Calculated properties

Within r²SCAN, the (101) face of Ga$_2$Zr$_3$ (P4/mbm) is found to have a surface energy of 1.98 J/m2.
Within r²SCAN+U, Ir$_8$Cu$_8$CaSr$_{15}$O$_{48}$ (I$\bar{4}$) is found to have a largest site-resolved magnetic moment of 1.12 μ_B, a volume magnetization μ$_{0M}$ of 0.00 T and a ferromagnetic stabilization energy relative to the lowest competing magnetic order of -31 meV per magnetic atom.
Zn$_4$Au$_4$Na$_5$ (I4/m) was studied in r²SCAN, where its mass density equals 7.09 g/cm3, its energy above the convex hull of competing phases equals 53 meV/atom, its crystal binding energy relative to isolated atoms equals 2.16 eV per atom and its density of states at the Fermi level equals 0.35 per eV per atom.
A neutral vacant oxygen site (VO) in UCr$_2$O$_6$ (P$\bar{3}$1m) (O-rich) was studied in r²SCAN+U, where its ΔE$_f$ equals 3.97 eV.